Calculated properties

compound; symmetry; system; theory; bulk modulus [GPa]; measured
tetragonal LaCoSi; I41md, tetragonal; -; r2SCAN meta-GGA; 63; -
trigonal HgPd2Te3; P-3m1, trigonal; -; r2SCAN+rVV10; 55; -
orthorhombic Rb5Mn6F17; Cmmm, orthorhombic; -; r2SCAN+U; 69; -
LiBeAs; F-43m; -; r2SCAN+rVV10; 70; -
α-lanthanum metaborate; -; -; r2SCAN meta-GGA; 128; -
monoclinic KW(PO4)2; C2/m, monoclinic; -; r2SCAN meta-GGA; 37; -
rhombohedral Pt3B2; R32, rhombohedral; -; r2SCAN meta-GGA; 218; -
Nd2MgSiO6; Fm-3m; no spin; DFT (PBE); 183; -
hexagonal CeScCSe; P63mc, hexagonal; -; DFT (PBE); 97; -
tetragonal Rb2HgGeTe4; I-42m, tetragonal; -; r2SCAN+rVV10; 21; -
trigonal NeTl2Ca3O4; P-3m1, trigonal; -; r2SCAN+rVV10; 32; -
LaF3; P63/m; -; r2SCAN meta-GGA; 54; LaF3 (tysonite, P-3c1): bulk modulus = 104.9 GPa
tetragonal BaPtSi3; I4mm, tetragonal; -; r2SCAN meta-GGA; 96; -
zircon-type terbium arsenate; -; -; DFT (PBE); 124; -
monoclinic RbTaOF4; C2, monoclinic; -; r2SCAN+rVV10; 34; -
cubic NbFeAs; F-43m, cubic; -; DFT (PBE); 188; -